Simulation summary

hexagonal AlBMn₆Sb (space group P6̄), opposite spins on successive (0001) layers; PBE; electronic DOS in a window of about ±0.2 eV centered on the Fermi energy 0.763 states/eV per atom; spin polarisation in the vicinity of the Fermi level 81.11 %; maximum local spin moment 2.840 Bohr magnetons; E − EFM (FM-initialized reference) -0.40 meV per Mn atom